First-principles data

zinc-blende boron nitride, O-vacancy pair (O(N)–V(B)), charge -2, C3v symmetry, atom: the defect's O, with 3 B as neighbours / RPBE at r2SCAN's lattice / Einstein frequency along the stiffest axis (all other atoms fixed) 736 cm^-1
hafnium oxide (space group Pca21, #29), C-H pair (C(O)–H(i)), charge -1, at a 4-fold site of O, C1 symmetry, atom: the defect's H, with 1 C and 3 Hf as neighbours / DFT-r2SCAN / Einstein frequency along the stiffest axis (all other atoms fixed) 2872 cm^-1 / Einstein-oscillator wavenumber ν̃_E for one atom vibrating along its second-stiffest axis in an otherwise rigid lattice 1015 cm^-1 / lowest principal Einstein frequency of the atom with the rest of the lattice held fixed 731 cm^-1
alpha-alumina (space group R-3c, #167), C-C pair (C(Al)–C(O)), charge +3, C1 symmetry, atom: the defect's C with the shorter distance to its nearest O, with 3 O and 1 C as neighbours / DFT-r2SCAN (remark: the structure may be metastable in r2SCAN) / Einstein frequency along the stiffest axis (all other atoms fixed) 1139 cm^-1 / Einstein-oscillator wavenumber ν̃_E for one atom vibrating along its second-stiffest axis in an otherwise rigid lattice 984 cm^-1 / lowest principal Einstein frequency of the atom with the rest of the lattice held fixed 732 cm^-1
IGZO (space group P2/m, #10), Si-O pair (Si(Ga)–O(i)), Ga and Zn ordered in rows, charge +1, C1 but nearly Cs symmetry, atom: the defect's Si, with 5 O as neighbours / DFT-r2SCAN / Einstein frequency along the stiffest axis (all other atoms fixed) 600 cm^-1 / Einstein-oscillator wavenumber ν̃_E for one atom vibrating along its second-stiffest axis in an otherwise rigid lattice 598 cm^-1 / lowest principal Einstein frequency of the atom with the rest of the lattice held fixed 514 cm^-1
silicon, Au-N pair (Au(Si)–N(Si)), charge 0, C3v symmetry, atom: the defect's N, with 3 Si as neighbours / DFT-r2SCAN (remark: the ground state's spin is unsure; another spin is lower in r2SCAN) / Einstein frequency along the stiffest axis (all other atoms fixed) 585 cm^-1 / Einstein-oscillator wavenumber ν̃_E for one atom vibrating along its second-stiffest axis in an otherwise rigid lattice 584 cm^-1 / lowest principal Einstein frequency of the atom with the rest of the lattice held fixed 327 cm^-1
gallium nitride, S-N pair (S(N)–N(i)), charge 0, Cs symmetry, atom: the defect's N, with 1 S and 3 Ga as neighbours / DFT-r2SCAN / Einstein frequency along the stiffest axis (all other atoms fixed) 792 cm^-1 / Einstein-oscillator wavenumber ν̃_E for one atom vibrating along its second-stiffest axis in an otherwise rigid lattice 762 cm^-1 / lowest principal Einstein frequency of the atom with the rest of the lattice held fixed 376 cm^-1
4H-SiC (space group P63mc), F on C's site next to P on C's site, 4H polytype, charge 0, C1 symmetry, atom: the defect's F, with 1 Si as neighbours / HSE06 at r2SCAN's lattice (remark: the structure may be metastable in r2SCAN) / Einstein frequency along the stiffest axis (all other atoms fixed) 723 cm^-1
alpha-quartz SiO2 (space group P3221), S on O's site next to interstitial F, charge 0, C1 symmetry, atom: the defect's F, with 1 Si as neighbours / HSE06 at r2SCAN's lattice / Einstein frequency along the stiffest axis (all other atoms fixed) 725 cm^-1
β-silicon nitride, substitutional Mg impurity at the Si site, charge 0, Cs symmetry, atom: the defect's Mg, with 4 N as neighbours / DFT-r2SCAN (remark: a nearby empty level may soften the modes too much) / Einstein frequency along the stiffest axis (all other atoms fixed) 488 cm^-1 / Einstein-oscillator wavenumber ν̃_E for one atom vibrating along its second-stiffest axis in an otherwise rigid lattice 434 cm^-1 / lowest principal Einstein frequency of the atom with the rest of the lattice held fixed 383 cm^-1
Si2N2O (space group Cmc21), vacancy of O next to interstitial H, charge -1, C1 symmetry, atom: the defect's H, with 1 Si as neighbours / DFT-r2SCAN / Einstein frequency along the stiffest axis (all other atoms fixed) 1840 cm^-1 / Einstein-oscillator wavenumber ν̃_E for one atom vibrating along its second-stiffest axis in an otherwise rigid lattice 1056 cm^-1 / lowest principal Einstein frequency of the atom with the rest of the lattice held fixed 905 cm^-1
HZO (space group Pc, #7), substitutional N impurity at the O site, polar orthorhombic phase, Hf and Zr in alternate (001) planes, charge -1, at a 4-fold site of O, C1 symmetry, atom: the defect's N, with 2 Hf, 2 Zr and 3 O as neighbours / RPBE at r2SCAN's lattice / Einstein frequency along the stiffest axis (all other atoms fixed) 675 cm^-1
beta-Ga2O3 (space group C2/m), vacancy of Ga next to interstitial H, charge -1, at a 4-fold site of Ga, Cs symmetry, atom: the defect's H, with 1 O as neighbours / DFT-r2SCAN / Einstein frequency along the stiffest axis (all other atoms fixed) 3473 cm^-1 / Einstein-oscillator wavenumber ν̃_E for one atom vibrating along its second-stiffest axis in an otherwise rigid lattice 874 cm^-1 / lowest principal Einstein frequency of the atom with the rest of the lattice held fixed 698 cm^-1
bixbyite indium oxide, C-H pair (C(O)–H(i)), charge +1, C1 symmetry, atom: the defect's C, with 1 H, 1 O and 2 In as neighbours / DFT-r2SCAN / Einstein frequency along the stiffest axis (all other atoms fixed) 879 cm^-1 / Einstein-oscillator wavenumber ν̃_E for one atom vibrating along its second-stiffest axis in an otherwise rigid lattice 674 cm^-1 / lowest principal Einstein frequency of the atom with the rest of the lattice held fixed 629 cm^-1
diamond (carbon), N-O pair (N(C)–O(C)), charge +1, C3v symmetry, atom: the defect's N, with 3 C as neighbours / DFT-r2SCAN / Einstein frequency along the stiffest axis (all other atoms fixed) 980 cm^-1 / Einstein-oscillator wavenumber ν̃_E for one atom vibrating along its second-stiffest axis in an otherwise rigid lattice 963 cm^-1 / lowest principal Einstein frequency of the atom with the rest of the lattice held fixed 781 cm^-1
aluminum nitride, substitutional B impurity at the Al site, charge 0, C3v symmetry, atom: the defect's B, with 4 N as neighbours / PBEsol at r2SCAN's lattice / Einstein frequency along the stiffest axis (all other atoms fixed) 650 cm^-1
hafnium silicate (space group I41/amd, #141), P-H pair (P(Si)–H(i)), charge 0, Cs symmetry, atom: the defect's H, with 1 P as neighbours / DFT-r2SCAN / Einstein frequency along the stiffest axis (all other atoms fixed) 2590 cm^-1 / Einstein-oscillator wavenumber ν̃_E for one atom vibrating along its second-stiffest axis in an otherwise rigid lattice 1497 cm^-1 / lowest principal Einstein frequency of the atom with the rest of the lattice held fixed 1052 cm^-1
germanium, N-Si pair (N(Ge)–Si(Ge)), at the measured lattice, charge 0, Cs symmetry, atom: the defect's Si, with 1 N and 3 Ge as neighbours / DFT-r2SCAN / Einstein frequency along the stiffest axis (all other atoms fixed) 417 cm^-1 / Einstein-oscillator wavenumber ν̃_E for one atom vibrating along its second-stiffest axis in an otherwise rigid lattice 338 cm^-1 / lowest principal Einstein frequency of the atom with the rest of the lattice held fixed 329 cm^-1